Computed values

Compound, System, Functional, Remark, "log10 A (s⁻¹), reaction from the adsorbed state, 250 °C", Decadic logarithm of the rate coefficient in s⁻¹ for reaction out of the adsorbed state at 250 °C
a-Si₃N₄ with an areal density of 4.3 per nm² for NH₂ and 4.3 per nm² for NH, "reaction Mo(cht)(CO)3 → Mo(cht)(CO)2* + CO (Mo(cht)(CO)3 = tricarbonyl(cycloheptatriene)molybdenum) at a full inhibitor layer of acetylacetone (enol) (bound by Hacac + NH2* → C5H7O2* + NH3; 3.4 per nm²), cell footprint 1.16 nm², gas pressure set to 10 Pa", transition-state theory on r2SCAN+rVV10, "not checked against measurements; from a constrained structure, not a true saddle; its edge-sharing tetrahedra may be unusually reactive; one patch of a glass that a learned potential made; the slab has a lower form; with estimated vibrations", 12.3, -48.0
bare ruthenium(0001), "reaction [C6H17N2Si]* + HfCp2Cl2 → Cl* + [C6H17N2Si]Hf(C5H5)2Cl* (HfCp2Cl2 = dichlorobis(cyclopentadienyl)hafnium) at a full inhibitor layer of bis(dimethylamino)dimethylsilane (bound by SiMe2(NMe2)2 → SiC6H17N2* + ½ H2; 1.9 per nm²), cell footprint 1.57 nm², gas pressure set to 10 Pa", transition-state theory on r2SCAN+rVV10, "not checked against measurements; from a constrained structure, not a true saddle; the true top may be higher; with estimated vibrations", 11.6, -7.1
TiN(100) (clean surface), "reaction [C2H3O2]* + Ru(chd)(CO)3 → [C2H3O2]Ru(chd)(CO)2* + CO (Ru(chd)(CO)3 = tricarbonyl(1,3-cyclohexadiene)ruthenium) at a full inhibitor layer of acetic acid (bound by AcOH → C2H3O2* + ½ H2; 5.6 per nm²), less one molecule per cell,, cell footprint 1.78 nm², gas pressure set to 10 Pa", transition-state theory on r2SCAN+rVV10, "not checked against measurements; from a constrained structure, not a true saddle; its electronic state is in doubt; with estimated vibrations", 13.1, -20.5
non-crystalline SiO₂ with 4.1 surface OH groups per square nanometer, "reaction O-[C4H12NSi]* + Mo(NtBu)2(NMe2)2 → O-Mo(NtBu)2(NMe2)* + [C4H12NSi]NMe2 (Mo(NtBu)2(NMe2)2 = bis(tert-butylimido)bis(dimethylamido)molybdenum) at a full inhibitor layer of bis(dimethylamino)dimethylsilane (bound by SiMe2(NMe2)2 + H* → SiC4H12N* + C2H7N; 2.1 per nm²), cell footprint 1.45 nm², gas pressure set to 10 Pa", transition-state theory on r2SCAN+rVV10, "not checked against measurements; from a constrained structure, not a true saddle; one patch of a glass that a learned potential made; the slab has a lower form; with estimated vibrations", 7.8, -12.1
bare molybdenum(110), "reaction Mo(PhEt)2 → Mo(PhEt)* + PhEt* (Mo(PhEt)2 = bis(ethylbenzene)molybdenum) at a full inhibitor layer of butylphosphonic acid (bound by BuPO3H2 → PC4H10O3* + ½ H2; 5.9 per nm²), cell footprint 1.54 nm², gas pressure set to 10 Pa", transition-state theory on r2SCAN+rVV10, "not checked against measurements; a structure isn't fully relaxed; a surface atom is drawn up, over an unknown barrier; from a constrained structure, not a true saddle; its electronic state is in doubt; with estimated vibrations", 13.7, -71.3
non-crystalline HfO₂ with 6.7 surface OH groups per square nanometer, "reaction HfCl4 → HfCl3* + Cl*, cell footprint 1.19 nm², gas pressure set to 10 Pa", transition-state theory on r2SCAN+rVV10, this method missed its lab check on sticking probabilities; one patch of a glass that a learned potential made, 12.1, 6.2
bare tungsten(110), "reaction Hf(NMe2)4 → Hf(NMe2)3* + NMe2* (Hf(NMe2)4 = tetrakis(dimethylamido)hafnium) at a full inhibitor layer of pyridine (bound by pyridine → C5H4N* + ½ H2; 4.7 per nm²), less one molecule per cell,, cell footprint 1.48 nm², gas pressure set to 10 Pa", transition-state theory on r2SCAN+rVV10, "not checked against measurements; the inhibitors move aside, over an unknown barrier; with estimated vibrations", 8.2, -16.3
bare copper(111), "reaction Ru(tmm)(CO)3 → Ru(tmm)(CO)2* + CO* (Ru(tmm)(CO)3 = tricarbonyl(trimethylenemethane)ruthenium) at a full inhibitor layer of butylamine (bound by BuNH2 → C4H10N* + ½ H2; 6.1 per nm²), cell footprint 1.48 nm², gas pressure set to 10 Pa", transition-state theory on r2SCAN+rVV10, "not checked against measurements; a surface atom is drawn up, over an unknown barrier; from a constrained structure, not a true saddle; with estimated vibrations", 13.0, -33.1